triclinic TiGeSi₂N₄O₂ (space group P1), ε = +2% along [010], all other strain components zero by LDA -> theoretical energy gap 2.5 eV